| crystal | space group | functional | remark | formation energy [eV/atom] |
|---|---|---|---|---|
| Ba2MgZnAs4 | I-4m2, tetragonal | rVV10 | doubtful: it includes the strain energy of another functional's geometry | -0.8 |
| BaTaAs2 | P63/mmc, hexagonal | RPA@r2SCAN | - | -0.7 |
| NiCo4Pd | P3m1, trigonal | PBEsol | - | 0.1 |
| Cs2PdO2 | Immm, orthorhombic | r2SCAN | - | -1.1 |